Simulation summary

* C (Fd-3m): GGA-PBEsol total (electronic + ionic) dielectric constant 5.8; vs measured: static permittivity = 5.68 (diamond, at 1 GHz)
* SrZrO3 (P4mm): GGA-PBEsol total (electronic + ionic) dielectric constant 76.8; vs measured: SrZrO3 (Pnma): static permittivity = 38 (ceramic, 293 K, at 1 MHz)